monoclinic ordered Sn₀.₄Si₀.₁Ge₀.₅ (space group Cm), neutral Si antisite on the Ge site (site 3 of 5), supercell size: 30 atoms
functional: DFT-PBEsol
density of states within about 0.4 eV of the Fermi energy: 0.100 states/eV per atom